* gaseous SiMe3Et, name: ethyltrimethylsilane: G0W0@ωB97X-D3(BJ)//ωB97X-D3(BJ) (remark: not checked against measurements) negative of the energy of occupied level 11 relative to vacuum, counted from the highest, degenerate levels grouped 20.2 eV, negative of the energy of occupied level 12 relative to vacuum, counted from the highest, degenerate levels grouped 22.0 eV, negative of the energy of occupied level 13 relative to vacuum, counted from the highest, degenerate levels grouped 22.8 eV, negative of the energy of occupied level 14 relative to vacuum, counted from the highest, degenerate levels grouped 24.0 eV
* gaseous AcOMe, name: methyl acetate: G0W0@ωB97X-D3(BJ)//ωB97X-D3(BJ) (remark: not checked against measurements) negative of the energy of occupied level 11 relative to vacuum, counted from the highest, degenerate levels grouped 23.2 eV, negative of the energy of occupied level 12 relative to vacuum, counted from the highest, degenerate levels grouped 24.9 eV, negative of the energy of occupied level 13 relative to vacuum, counted from the highest, degenerate levels grouped 31.5 eV, negative of the energy of occupied level 14 relative to vacuum, counted from the highest, degenerate levels grouped 34.0 eV